Crystal & Symmetry & System & Method & Result \\
\hline
Ag2MgI4 & Cmmm & - & vdW-DF2 & enthalpy of formation -1.0 eV atom⁻¹ \\
RbFeF$_6$ & R$\bar{3}$m, no. 166 & spins parallel & HSE06 hybrid DFT & net spin moment 0.4 Bohr magnetons per atom \\
TiW$_3$S$_7$Te & P3m1, no. 156 & - & HSE06+D3(BJ) & calculated electronic band gap 0.0 eV \\
Sc$_8$Ru$_2$ZnCu & I4/mmm, no. 139 & - & DFT (PBEsol) & lattice constant a 4.531 angstrom; lattice constant c 22.79 angstrom; mass density 4.903 g/cm³; average nearest-neighbor distance 2.759 angstrom \\
GeSi$_3$C$_3$ & R3m, no. 160 & - & SevenNet-0 (machine-learned potential) & enthalpy of formation 0.5 eV atom⁻¹ \\
Cr$_6$InSi & Pm$\bar{3}$, no. 200 & +1% biaxial strain in the (001) plane & DFT-LDA & calculated electronic band gap 0.0 eV \\
Sb2AsS2 & C2/m & +0.75% biaxial strain in the (001) plane & r²SCAN+D3(BJ) & E(ε) − E(0) 0.644 meV/atom; mean in-plane normal stress in the tension-positive convention 0.563 GPa \\
La$_6$C$_2$SnSb & Fm$\bar{3}$m, no. 225 & - & r2SCAN meta-GGA & mass density 6.467 g/cm³; average nearest-neighbor distance 2.818 angstrom; lattice constant a 10.41 angstrom; mean bond length between the Sn site and its 12 nearest neighbours 3.680 angstrom \\